Q: What does r2SCAN give for PuIn (space group No. 123)?
A: The Drude plasma energy ħΩ_p is 2.25 eV, the Fermi-surface rms average of vF is 2.01 ×10⁵ m/s, the ρ0λ product is 23.9 ×10⁻¹⁶ Ω m², the smallest intraband plasma frequency is 1.63 eV, the Drude plasma energy (maximum over directions) is 2.51 eV and the ρλ product along the best axis is 19.4 ×10⁻¹⁶ Ω m².

Q: What does r2SCAN+rVV10 give for BiSc4Te3 (space group Cmmm)?
A: The Drude plasma energy ħΩ_p is 4.08 eV, the Fermi-surface rms average of vF is 5.03 ×10⁵ m/s, the ρ0λ product is 15.8 ×10⁻¹⁶ Ω m², the smallest intraband plasma frequency is 4.07 eV, the Drude plasma energy (maximum over directions) is 4.11 eV and the ρλ product along the best axis is 15.7 ×10⁻¹⁶ Ω m².